DFT results

We ran PBEsol on Rh$_{3}$MnTi$_{4}$(110) surface (space group P4/mmm) (6.3 Å thick film) and found that its DOS near E$_{F}$ (about ±0.2 eV) is 1.044 states/eV per atom.
When YGe(100) surface (space group Pnma) (15.8 Å thick film) is calculated with r2SCAN+rVV10, the DOS near E$_{F}$ (about ±0.2 eV) is 0.592 states/eV per atom.
When GaCu$_{2}$RhSc$_{4}$ (space group R$\bar{3}$m) is calculated with HSE06, the DOS near E$_{F}$ (about ±0.2 eV) is 0.487 states/eV per atom.
When the (100) surface of Au3Ag8 (space group C2/m) (4.4 Å film) is calculated with HISS (remark: doubtful), the DOS near E$_{F}$ (about ±0.2 eV) is 0.273 states/eV per atom.
When Al$_{5}$CoRh$_{4}$ (space group P4/mmm) is calculated with LDA, the DOS near E$_{F}$ (about ±0.2 eV) is 0.282 states/eV per atom and the largest single-site spin moment (m$_{max}$) is 0.000 μ_B.
When an atomically thin sheet of MoNbSe$_{3}$Te (space group Pmn2$_{1}$) (number of layers: 3) is calculated with LDA, the DOS near E$_{F}$ (about ±0.2 eV) is 0.819 states/eV per atom.
When the (100) surface of HfPt2Cu (space group I4/mmm) (5.9 Å film) is calculated with PBEsol, the DOS near E$_{F}$ (about ±0.2 eV) is 0.901 states/eV per atom.
We ran PBEsol on RhV$_{7}$(100) surface (space group I4/mmm) (4.2 Å thick film) and found that its DOS near E$_{F}$ (about ±0.2 eV) is 1.641 states/eV per atom.
We ran r2SCAN+SOC on PdPt$_{2}$B(100) surface (space group Cmcm) (8.4 Å thick film) and found that its DOS near E$_{F}$ (about ±0.2 eV) is 0.504 states/eV per atom.
We ran HSE06 on HfScN(11$\bar{2}$0) surface (space group P3m1) (6.4 Å thick film) and found that its DOS near E$_{F}$ (about ±0.2 eV) is 0.510 states/eV per atom.
When the (100) surface of AuCu2NiSn2 (space group C2/m) (19.5 Å film) is calculated with WC, the DOS near E$_{F}$ (about ±0.2 eV) is 0.414 states/eV per atom.
We ran PBEsol on In$_{3}$RuY$_{3}$Ge$_{2}$(10$\bar{1}$0) surface (space group P$\bar{6}$2m) (6.3 Å thick film) and found that its DOS near E$_{F}$ (about ±0.2 eV) is 0.614 states/eV per atom.
When the (110) surface of YSc2Al (space group P4mm) (4.7 Å film) is calculated with PBEsol, the DOS near E$_{F}$ (about ±0.2 eV) is 1.673 states/eV per atom.
We ran PBEsol on AlZn$_{2}$Y$_{2}$(100) surface (space group P4/mbm) (6.9 Å thick film) and found that its DOS near E$_{F}$ (about ±0.2 eV) is 0.959 states/eV per atom.
We ran r2SCAN+SOC on Mo$_{8}$WTa$_{2}$(001) surface (space group C2/m) (13.6 Å thick film) and found that its DOS near E$_{F}$ (about ±0.2 eV) is 0.747 states/eV per atom.
We ran r2SCAN on SnHf$_{2}$(101) surface (space group I4/mcm) (12.9 Å thick film) and found that its DOS near E$_{F}$ (about ±0.2 eV) is 0.501 states/eV per atom.
When B2 AgLa(110) surface (8.0 Å thick film) is calculated with r2SCAN, the DOS near E$_{F}$ (about ±0.2 eV) is 1.024 states/eV per atom.
We ran HSEsol on Al$_{2}$Fe$_{5}$(0001) surface (space group R$\bar{3}$m) (11.6 Å thick film) and found that its DOS near E$_{F}$ (about ±0.2 eV) is 0.357 states/eV per atom, its near-E$_{F}$ spin polarization is -44.48 % and its largest single-site spin moment (m$_{max}$) is 2.995 μ_B.
When Ga$_{2}$Mn$_{2}$Sc$_{2}$C (space group C2/m) is calculated with r2SCAN, the DOS near E$_{F}$ (about ±0.2 eV) is 0.474 states/eV per atom.
When an atomically thin sheet of Ta$_{2}$MnS$_{6}$ (space group C2/m) (number of layers: 2) is calculated with HSE06+D3(BJ), the DOS near E$_{F}$ (about ±0.2 eV) is 0.125 states/eV per atom, the near-E$_{F}$ spin polarization is -81.41 % and the largest single-site spin moment (m$_{max}$) is 2.114 μ_B.
We ran HSE12s on ZnLaSi (space group P6$_{3}$/mmc) and found that its DOS near E$_{F}$ (about ±0.2 eV) is 0.585 states/eV per atom.
We ran SCAN on Hf$_{2}$Ge(101) surface (space group I4/mcm) (10.2 Å thick film) and found that its DOS near E$_{F}$ (about ±0.2 eV) is 0.598 states/eV per atom.
We ran HSE06 on a slab model of the (0001) surface of Zn$_{2}$Pt$_{3}$ (slab thickness ca. 11 Å, Miller indices {111} in the underlying cubic lattice, Ni substitution at the outermost Pt positions) and found that its DOS near E$_{F}$ (about ±0.2 eV) is 0.448 states/eV per atom.
We ran PBEsol on Ti2Rh4Ni2B (space group I4/mmm) and found that its DOS near E$_{F}$ (about ±0.2 eV) is 0.643 states/eV per atom, its Hill-averaged shear modulus G$_{H}$ is 97.14 GPa, its E$_{VRH}$ is 257.1 GPa, its single-crystal elastic constant C11 is 405.0 GPa, its single-crystal elastic constant C12 is 157.5 GPa and its single-crystal elastic constant C13 is 178.4 GPa.
We ran HSE12s on HfScN$_{2}$(11$\bar{2}$0) surface (space group R$\bar{3}$m) (9.5 Å thick film) and found that its DOS near E$_{F}$ (about ±0.2 eV) is 0.384 states/eV per atom.
When the (010) surface of CoPt3Ni2 (space group C2/m) (8.0 Å film) is calculated with HSE06, the DOS near E$_{F}$ (about ±0.2 eV) is 0.252 states/eV per atom, the near-E$_{F}$ spin polarization is -23.15 % and the largest single-site spin moment (m$_{max}$) is 2.467 μ_B.
When 4H-Ag(11$\bar{2}$0) surface (space group P6$_{3}$/mmc) (5.7 Å thick film) is calculated with HSE06 (remark: doubtful), the DOS near E$_{F}$ (about ±0.2 eV) is 0.390 states/eV per atom.
When AgPd$_{5}$Ca$_{6}$(010) surface (space group Cmmm) (14.9 Å thick film) is calculated with PBEsol (remark: doubtful), the DOS near E$_{F}$ (about ±0.2 eV) is 0.337 states/eV per atom.
When WGe$_{2}$(100) surface (space group Pnma) (12.7 Å thick film) is calculated with PBEsol, the DOS near E$_{F}$ (about ±0.2 eV) is 0.497 states/eV per atom.
We ran PBEsol on Ni$_{2}$Fe (space group I4/mmm) and found that its DOS near E$_{F}$ (about ±0.2 eV) is 0.815 states/eV per atom, its mean carrier speed at the Fermi energy is 3.648 10⁵ m/s, its near-E$_{F}$ spin polarization is -52.17 % and its largest single-site spin moment (m$_{max}$) is 2.570 μ_B.
When MnCrV$_{3}$(001) surface (space group Cmcm) (8.1 Å thick film) is calculated with PBEsol, the DOS near E$_{F}$ (about ±0.2 eV) is 0.927 states/eV per atom.
We ran r2SCAN on WTa$_{2}$Ge$_{3}$Si$_{3}$(001) surface (space group C2) (13.2 Å thick film) and found that its DOS near E$_{F}$ (about ±0.2 eV) is 0.483 states/eV per atom.